Relaxed structures from a DFT study of XeF2 adsorbed on fluorinated rutile SnO2(110), with 4.7 terminal F and 4.7 bridging F per nm²

They can include metastable forms and reference structures, such as a clean host or a free molecule. Learned potentials proposed many of the starting structures, and made any amorphous part.

A slab (F26O84Sn48Xe), relaxed in r2SCAN+rVV10 with the first 78 atoms held:
159
Lattice="11.7086 0 0 4.0184 10.9974 0 0 0 35" pbc="T T F"
F 2.622 1.834 5.001
F 5.241 3.667 5.001
F 7.865 5.499 5.001
F 10.487 7.33 5.001
F 13.108 9.16 5.001
F 4.019 10.996 5
F 7.162 0.92 5.77
F 9.783 2.751 5.77
F 12.404 4.586 5.769
F 3.317 6.419 5.77
F 5.939 8.251 5.77
F 8.559 10.085 5.769
Sn 11.705 0.003 6.897
Sn 2.618 1.837 6.897
Sn 5.239 3.67 6.898
Sn 7.86 5.502 6.898
Sn 10.481 7.336 6.897
Sn 13.102 9.168 6.897
O 9.626 0.186 7.003
O 4.697 1.655 7.011
O 12.247 2.019 7.004
O 7.318 3.487 7.01
O 3.159 3.853 7.006
O 9.939 5.321 7.011
O 5.781 5.686 7.006
O 12.559 7.154 7.012
O 8.402 7.519 7.005
O 3.473 8.987 7.01
O 11.023 9.352 7.005
O 6.094 10.82 7.011
Sn 5.851 0.004 7.1
Sn 8.472 1.837 7.101
Sn 11.093 3.67 7.098
Sn 13.714 5.503 7.1
Sn 4.627 7.336 7.1
Sn 7.248 9.169 7.099
O 7.161 0.921 8.353
O 9.782 2.755 8.352
O 12.402 4.587 8.352
O 3.316 6.42 8.352
O 5.937 8.254 8.352
O 8.558 10.087 8.352
O 11.704 0.006 8.982
O 2.617 1.838 8.983
O 5.239 3.671 8.984
O 7.86 5.503 8.984
O 10.481 7.336 8.983
O 13.102 9.17 8.983
Sn 1.308 0.92 10.277
Sn 3.929 2.753 10.277
Sn 6.55 4.586 10.278
Sn 9.171 6.419 10.278
Sn 11.792 8.252 10.277
Sn 14.413 10.085 10.277
O 9.217 0.771 10.363
Sn 7.162 0.921 10.416
O 5.106 1.071 10.364
O 11.839 2.604 10.364
Sn 9.783 2.753 10.415
O 7.727 2.903 10.363
O 2.751 4.437 10.364
Sn 12.404 4.586 10.414
O 10.348 4.736 10.364
O 5.373 6.27 10.362
Sn 3.317 6.42 10.415
O 12.969 6.569 10.362
O 7.994 8.103 10.363
Sn 5.938 8.252 10.415
O 3.882 8.402 10.363
O 10.614 9.936 10.362
Sn 8.559 10.085 10.415
O 6.503 10.235 10.362
O 11.706 0.004 11.594
O 2.618 1.837 11.595
O 5.239 3.671 11.595
O 7.86 5.504 11.595
O 10.482 7.336 11.595
O 13.102 9.169 11.594
O 7.159 0.923 12.452
O 9.781 2.757 12.452
O 12.404 4.59 12.453
O 3.316 6.419 12.453
O 5.939 8.253 12.453
O 8.556 10.086 12.453
Sn 11.7 0.002 13.641
Sn 2.617 1.839 13.627
Sn 5.239 3.671 13.632
Sn 7.86 5.504 13.632
Sn 10.48 7.337 13.627
Sn 13.107 9.173 13.641
O 9.647 0.157 13.67
O 4.674 1.688 13.684
O 12.269 1.984 13.688
O 7.295 3.522 13.685
O 3.183 3.821 13.68
O 9.916 5.354 13.683
O 5.804 5.652 13.683
O 12.538 7.19 13.696
O 8.424 7.486 13.68
O 3.451 9.018 13.674
O 11.05 9.319 13.688
O 6.068 10.853 13.696
Sn 5.851 0.004 13.768
Sn 8.472 1.838 13.768
Sn 11.094 3.67 13.767
Sn 13.715 5.504 13.772
Sn 4.627 7.336 13.769
Sn 7.247 9.169 13.773
O 7.162 0.922 15.062
O 9.782 2.754 15.061
O 12.407 4.578 15.061
O 3.32 6.42 15.066
O 5.936 8.249 15.066
O 8.566 10.079 15.062
O 2.62 1.849 15.686
O 5.238 3.673 15.694
O 7.858 5.506 15.694
O 10.47 7.338 15.686
O 13.119 9.192 15.707
O 15.697 10.995 15.707
Sn 1.312 0.918 16.917
Sn 3.929 2.755 16.948
Sn 6.546 4.591 16.945
Sn 9.169 6.42 16.948
Sn 11.793 8.247 16.917
O 5.081 1.104 17.032
O 11.856 2.568 17.047
O 7.702 2.939 17.036
O 2.776 4.403 17.046
O 10.325 4.771 17.032
O 5.393 6.242 17.048
O 12.943 6.589 17.017
O 8.017 8.068 17.046
O 10.643 9.908 17.047
Sn 14.406 10.096 17.03
O 6.493 10.266 17.018
O 9.234 0.749 17.051
Sn 7.157 0.925 17.144
Sn 9.781 2.759 17.144
Sn 12.405 4.582 17.146
O 3.855 8.44 17.063
Sn 8.563 10.082 17.147
Sn 3.311 6.424 17.151
Sn 5.935 8.259 17.152
F 2.616 1.832 18.264
F 5.243 3.669 18.278
F 7.86 5.499 18.278
F 10.487 7.336 18.264
F 13.083 9.085 18.273
F 4.101 10.992 18.273
F 7.109 0.974 19.049
F 9.751 2.822 19.049
F 12.393 4.585 19.046
F 3.303 6.411 19.049
F 5.951 8.262 19.05
F 8.565 10.095 19.046
F 13.794 10.972 19.815
Xe 9.131 0.893 21.504
F 8.525 1.757 23.176

A slab (F26O84Sn48Xe), relaxed in r2SCAN+rVV10 with the first 78 atoms held:
159
Lattice="11.7086 0 0 4.0184 10.9974 0 0 0 35" pbc="T T F"
F 2.622 1.834 5.001
F 5.241 3.667 5.001
F 7.865 5.499 5.001
F 10.487 7.33 5.001
F 13.108 9.16 5.001
F 4.019 10.996 5
F 7.162 0.92 5.77
F 9.783 2.751 5.77
F 12.404 4.586 5.769
F 3.317 6.419 5.77
F 5.939 8.251 5.77
F 8.559 10.085 5.769
Sn 11.705 0.003 6.897
Sn 2.618 1.837 6.897
Sn 5.239 3.67 6.898
Sn 7.86 5.502 6.898
Sn 10.481 7.336 6.897
Sn 13.102 9.168 6.897
O 9.626 0.186 7.003
O 4.697 1.655 7.011
O 12.247 2.019 7.004
O 7.318 3.487 7.01
O 3.159 3.853 7.006
O 9.939 5.321 7.011
O 5.781 5.686 7.006
O 12.559 7.154 7.012
O 8.402 7.519 7.005
O 3.473 8.987 7.01
O 11.023 9.352 7.005
O 6.094 10.82 7.011
Sn 5.851 0.004 7.1
Sn 8.472 1.837 7.101
Sn 11.093 3.67 7.098
Sn 13.714 5.503 7.1
Sn 4.627 7.336 7.1
Sn 7.248 9.169 7.099
O 7.161 0.921 8.353
O 9.782 2.755 8.352
O 12.402 4.587 8.352
O 3.316 6.42 8.352
O 5.937 8.254 8.352
O 8.558 10.087 8.352
O 11.704 0.006 8.982
O 2.617 1.838 8.983
O 5.239 3.671 8.984
O 7.86 5.503 8.984
O 10.481 7.336 8.983
O 13.102 9.17 8.983
Sn 1.308 0.92 10.277
Sn 3.929 2.753 10.277
Sn 6.55 4.586 10.278
Sn 9.171 6.419 10.278
Sn 11.792 8.252 10.277
Sn 14.413 10.085 10.277
O 9.217 0.771 10.363
Sn 7.162 0.921 10.416
O 5.106 1.071 10.364
O 11.839 2.604 10.364
Sn 9.783 2.753 10.415
O 7.727 2.903 10.363
O 2.751 4.437 10.364
Sn 12.404 4.586 10.414
O 10.348 4.736 10.364
O 5.373 6.27 10.362
Sn 3.317 6.42 10.415
O 12.969 6.569 10.362
O 7.994 8.103 10.363
Sn 5.938 8.252 10.415
O 3.882 8.402 10.363
O 10.614 9.936 10.362
Sn 8.559 10.085 10.415
O 6.503 10.235 10.362
O 11.706 0.004 11.594
O 2.618 1.837 11.595
O 5.239 3.671 11.595
O 7.86 5.504 11.595
O 10.482 7.336 11.595
O 13.102 9.169 11.594
O 7.162 0.918 12.454
O 9.784 2.75 12.452
O 12.407 4.584 12.452
O 3.319 6.419 12.453
O 5.937 8.252 12.454
O 8.56 10.086 12.454
Sn 11.706 0.004 13.631
Sn 2.619 1.837 13.631
Sn 5.24 3.669 13.627
Sn 7.866 5.505 13.642
Sn 10.478 7.332 13.641
Sn 13.104 9.168 13.627
O 9.65 0.153 13.684
O 4.674 1.686 13.68
O 12.271 1.986 13.685
O 7.297 3.523 13.688
O 3.184 3.819 13.684
O 9.919 5.35 13.671
O 5.808 5.652 13.697
O 12.535 7.186 13.688
O 8.425 7.487 13.676
O 3.452 9.019 13.68
O 11.047 9.315 13.697
O 6.071 10.852 13.683
Sn 5.851 0.003 13.773
Sn 8.473 1.837 13.769
Sn 11.094 3.669 13.767
Sn 13.715 5.503 13.768
Sn 4.629 7.336 13.773
Sn 7.249 9.169 13.769
O 7.159 0.93 15.062
O 9.784 2.755 15.062
O 12.403 4.586 15.062
O 3.309 6.426 15.062
O 5.94 8.256 15.066
O 8.556 10.085 15.066
O 0 0.001 15.694
O 2.621 1.833 15.694
O 5.238 3.658 15.686
O 7.889 5.51 15.708
O 10.466 7.312 15.708
O 13.115 9.167 15.685
Sn 1.311 0.916 16.944
Sn 3.928 2.752 16.948
Sn 6.545 4.589 16.916
Sn 11.792 8.258 16.916
Sn 14.416 10.085 16.948
O 9.241 0.736 17.032
O 5.082 1.104 17.048
O 11.864 2.568 17.035
O 7.711 2.939 17.048
O 2.777 4.403 17.031
O 5.383 6.238 17.016
Sn 9.179 6.409 17.032
O 12.942 6.597 17.048
O 3.859 8.436 17.047
O 10.642 9.916 17.017
O 6.484 10.263 17.049
Sn 7.161 0.925 17.147
Sn 9.786 2.748 17.145
Sn 12.409 4.583 17.144
O 10.333 4.758 17.054
Sn 3.313 6.422 17.147
O 8.021 8.065 17.063
Sn 5.941 8.245 17.152
Sn 8.565 10.08 17.152
F 11.706 0.009 18.278
F 2.614 1.838 18.278
F 5.241 3.676 18.264
F 7.774 5.513 18.274
F 10.503 7.421 18.273
F 13.097 9.169 18.264
F 7.175 0.922 19.047
F 9.818 2.686 19.05
F 12.457 4.532 19.049
F 3.312 6.408 19.046
F 5.926 8.24 19.05
F 8.575 10.092 19.05
F 9.786 5.54 19.813
Xe 10.434 4.63 21.506
F 11.043 3.775 23.18

A slab (F26O84Sn48Xe), relaxed in r2SCAN+rVV10 with the first 78 atoms held:
159
Lattice="11.7086 0 0 4.0184 10.9974 0 0 0 35" pbc="T T F"
F 2.622 1.834 5.001
F 5.241 3.667 5.001
F 7.865 5.499 5.001
F 10.487 7.33 5.001
F 13.108 9.16 5.001
F 4.019 10.996 5
F 7.162 0.92 5.77
F 9.783 2.751 5.77
F 12.404 4.586 5.769
F 3.317 6.419 5.77
F 5.939 8.251 5.77
F 8.559 10.085 5.769
Sn 11.705 0.003 6.897
Sn 2.618 1.837 6.897
Sn 5.239 3.67 6.898
Sn 7.86 5.502 6.898
Sn 10.481 7.336 6.897
Sn 13.102 9.168 6.897
O 9.626 0.186 7.003
O 4.697 1.655 7.011
O 12.247 2.019 7.004
O 7.318 3.487 7.01
O 3.159 3.853 7.006
O 9.939 5.321 7.011
O 5.781 5.686 7.006
O 12.559 7.154 7.012
O 8.402 7.519 7.005
O 3.473 8.987 7.01
O 11.023 9.352 7.005
O 6.094 10.82 7.011
Sn 5.851 0.004 7.1
Sn 8.472 1.837 7.101
Sn 11.093 3.67 7.098
Sn 13.714 5.503 7.1
Sn 4.627 7.336 7.1
Sn 7.248 9.169 7.099
O 7.161 0.921 8.353
O 9.782 2.755 8.352
O 12.402 4.587 8.352
O 3.316 6.42 8.352
O 5.937 8.254 8.352
O 8.558 10.087 8.352
O 11.704 0.006 8.982
O 2.617 1.838 8.983
O 5.239 3.671 8.984
O 7.86 5.503 8.984
O 10.481 7.336 8.983
O 13.102 9.17 8.983
Sn 1.308 0.92 10.277
Sn 3.929 2.753 10.277
Sn 6.55 4.586 10.278
Sn 9.171 6.419 10.278
Sn 11.792 8.252 10.277
Sn 14.413 10.085 10.277
O 9.217 0.771 10.363
Sn 7.162 0.921 10.416
O 5.106 1.071 10.364
O 11.839 2.604 10.364
Sn 9.783 2.753 10.415
O 7.727 2.903 10.363
O 2.751 4.437 10.364
Sn 12.404 4.586 10.414
O 10.348 4.736 10.364
O 5.373 6.27 10.362
Sn 3.317 6.42 10.415
O 12.969 6.569 10.362
O 7.994 8.103 10.363
Sn 5.938 8.252 10.415
O 3.882 8.402 10.363
O 10.614 9.936 10.362
Sn 8.559 10.085 10.415
O 6.503 10.235 10.362
O 11.706 0.004 11.594
O 2.618 1.837 11.595
O 5.239 3.671 11.595
O 7.86 5.504 11.595
O 10.482 7.336 11.595
O 13.102 9.169 11.594
O 7.159 0.923 12.453
O 9.781 2.757 12.452
O 12.403 4.59 12.453
O 3.315 6.419 12.453
O 5.939 8.253 12.454
O 8.556 10.087 12.453
Sn 11.7 0.002 13.641
Sn 2.617 1.839 13.627
Sn 5.238 3.671 13.632
Sn 7.86 5.504 13.632
Sn 10.48 7.337 13.627
Sn 13.106 9.173 13.641
O 9.647 0.158 13.67
O 4.673 1.688 13.684
O 12.269 1.984 13.688
O 7.294 3.522 13.685
O 3.183 3.821 13.68
O 9.916 5.354 13.684
O 5.804 5.653 13.684
O 12.538 7.19 13.697
O 8.424 7.486 13.68
O 3.451 9.018 13.675
O 11.049 9.319 13.688
O 6.068 10.853 13.697
Sn 5.851 0.005 13.768
Sn 8.472 1.838 13.768
Sn 11.093 3.67 13.768
Sn 13.714 5.504 13.773
Sn 4.627 7.336 13.769
Sn 7.247 9.169 13.773
O 7.162 0.921 15.062
O 9.782 2.753 15.063
O 12.407 4.578 15.062
O 3.32 6.42 15.066
O 5.936 8.249 15.066
O 8.566 10.079 15.062
O 2.619 1.85 15.686
O 5.237 3.674 15.695
O 7.857 5.506 15.695
O 10.469 7.338 15.686
O 13.118 9.193 15.708
O 15.696 10.995 15.708
Sn 1.312 0.918 16.916
Sn 3.929 2.756 16.948
Sn 6.546 4.592 16.944
Sn 9.168 6.42 16.948
Sn 11.793 8.247 16.916
O 5.08 1.104 17.031
O 11.855 2.569 17.049
O 7.701 2.939 17.035
O 2.775 4.403 17.047
O 10.325 4.771 17.032
O 5.392 6.242 17.049
O 12.943 6.589 17.017
O 8.017 8.069 17.047
O 10.642 9.908 17.047
Sn 14.406 10.096 17.032
O 6.493 10.266 17.017
O 9.233 0.749 17.054
Sn 7.156 0.925 17.144
Sn 9.78 2.76 17.146
Sn 12.405 4.582 17.147
O 3.854 8.44 17.063
Sn 8.563 10.083 17.147
Sn 3.311 6.424 17.152
Sn 5.935 8.259 17.152
F 2.616 1.832 18.264
F 5.243 3.669 18.278
F 7.859 5.499 18.278
F 10.487 7.336 18.264
F 13.081 9.084 18.273
F 4.102 10.992 18.273
F 7.107 0.975 19.049
F 12.391 4.585 19.046
F 8.564 10.096 19.047
F 9.747 2.821 19.051
F 3.301 6.412 19.05
F 5.95 8.264 19.05
F 13.801 10.967 19.812
Xe 9.115 0.865 21.506
F 8.486 1.704 23.18

A slab (F26O84Sn48Xe), relaxed in r2SCAN+rVV10 with the first 78 atoms held:
159
Lattice="11.7086 0 0 4.0184 10.9974 0 0 0 35" pbc="T T F"
F 2.622 1.834 5.001
F 5.241 3.667 5.001
F 7.865 5.499 5.001
F 10.487 7.33 5.001
F 13.108 9.16 5.001
F 4.019 10.996 5
F 7.162 0.92 5.77
F 9.783 2.751 5.77
F 12.404 4.586 5.769
F 3.317 6.419 5.77
F 5.939 8.251 5.77
F 8.559 10.085 5.769
Sn 11.705 0.003 6.897
Sn 2.618 1.837 6.897
Sn 5.239 3.67 6.898
Sn 7.86 5.502 6.898
Sn 10.481 7.336 6.897
Sn 13.102 9.168 6.897
O 9.626 0.186 7.003
O 4.697 1.655 7.011
O 12.247 2.019 7.004
O 7.318 3.487 7.01
O 3.159 3.853 7.006
O 9.939 5.321 7.011
O 5.781 5.686 7.006
O 12.559 7.154 7.012
O 8.402 7.519 7.005
O 3.473 8.987 7.01
O 11.023 9.352 7.005
O 6.094 10.82 7.011
Sn 5.851 0.004 7.1
Sn 8.472 1.837 7.101
Sn 11.093 3.67 7.098
Sn 13.714 5.503 7.1
Sn 4.627 7.336 7.1
Sn 7.248 9.169 7.099
O 7.161 0.921 8.353
O 9.782 2.755 8.352
O 12.402 4.587 8.352
O 3.316 6.42 8.352
O 5.937 8.254 8.352
O 8.558 10.087 8.352
O 11.704 0.006 8.982
O 2.617 1.838 8.983
O 5.239 3.671 8.984
O 7.86 5.503 8.984
O 10.481 7.336 8.983
O 13.102 9.17 8.983
Sn 1.308 0.92 10.277
Sn 3.929 2.753 10.277
Sn 6.55 4.586 10.278
Sn 9.171 6.419 10.278
Sn 11.792 8.252 10.277
Sn 14.413 10.085 10.277
O 9.217 0.771 10.363
Sn 7.162 0.921 10.416
O 5.106 1.071 10.364
O 11.839 2.604 10.364
Sn 9.783 2.753 10.415
O 7.727 2.903 10.363
O 2.751 4.437 10.364
Sn 12.404 4.586 10.414
O 10.348 4.736 10.364
O 5.373 6.27 10.362
Sn 3.317 6.42 10.415
O 12.969 6.569 10.362
O 7.994 8.103 10.363
Sn 5.938 8.252 10.415
O 3.882 8.402 10.363
O 10.614 9.936 10.362
Sn 8.559 10.085 10.415
O 6.503 10.235 10.362
O 11.706 0.004 11.594
O 2.618 1.837 11.595
O 5.239 3.671 11.595
O 7.86 5.504 11.595
O 10.482 7.336 11.595
O 13.102 9.169 11.594
O 7.163 0.917 12.453
O 9.786 2.751 12.452
O 12.406 4.586 12.453
O 3.316 6.419 12.454
O 5.939 8.253 12.454
O 8.559 10.083 12.453
Sn 11.706 0.004 13.631
Sn 2.619 1.836 13.627
Sn 5.245 3.673 13.642
Sn 7.856 5.499 13.642
Sn 10.483 7.335 13.627
Sn 13.103 9.168 13.631
O 9.65 0.153 13.685
O 4.676 1.69 13.689
O 12.271 1.986 13.684
O 7.298 3.517 13.67
O 3.186 3.819 13.698
O 9.913 5.353 13.689
O 5.803 5.654 13.676
O 12.539 7.186 13.68
O 8.425 7.482 13.698
O 3.45 9.02 13.683
O 11.047 9.318 13.684
O 6.071 10.851 13.68
Sn 5.851 0.004 13.768
Sn 8.473 1.837 13.768
Sn 11.094 3.67 13.768
Sn 13.716 5.503 13.773
Sn 4.627 7.336 13.769
Sn 7.248 9.168 13.773
O 7.163 0.921 15.063
O 9.782 2.753 15.062
O 12.396 4.593 15.062
O 3.318 6.423 15.066
O 5.934 8.252 15.066
O 8.556 10.095 15.062
O -0.001 0.001 15.694
O 2.615 1.825 15.685
O 5.268 3.678 15.709
O 7.843 5.479 15.709
O 10.495 7.334 15.685
O 13.105 9.166 15.694
Sn 1.307 0.919 16.948
Sn 3.924 2.756 16.915
Sn 9.17 6.425 16.915
Sn 11.794 8.252 16.948
Sn 14.417 10.08 16.944
O 9.243 0.735 17.036
O 5.089 1.106 17.048
O 11.864 2.571 17.032
O 2.76 4.406 17.016
Sn 6.558 4.576 17.037
O 10.32 4.764 17.047
O 12.946 6.604 17.047
O 8.02 8.084 17.016
O 3.862 8.43 17.05
O 10.638 9.901 17.033
O 6.479 10.269 17.048
Sn 7.164 0.915 17.145
Sn 9.788 2.75 17.145
O 7.712 2.925 17.055
Sn 12.4 4.59 17.147
O 5.4 6.232 17.063
Sn 8.558 10.09 17.147
Sn 3.32 6.412 17.152
Sn 5.944 8.247 17.152
F 11.701 0.005 18.278
F 2.619 1.843 18.264
F 5.149 3.68 18.274
F 7.882 5.592 18.274
F 10.476 7.336 18.264
F 13.104 9.173 18.278
F 12.397 4.576 19.046
F 8.572 10.087 19.047
F 7.195 0.855 19.05
F 9.834 2.699 19.05
F 3.305 6.406 19.05
F 5.955 8.258 19.05
F 7.16 3.713 19.801
Xe 7.8 2.802 21.498
F 8.4 1.947 23.175
